Formula & System & Theory & Remark & Oxygen-17 quadrupolar coupling C_Q [MHz] \\
\hline
amorphous InGaZnO4 of low density (4.75 g/cm³) & O atom (bonded to 1 Ga and 2 Zn at 1.79 to 1.92 Å), defect-free, quenched sample 4 & HSE06 on r2SCAN geometries & such values missed their lab check; a learned potential made the glass & -4.95 \\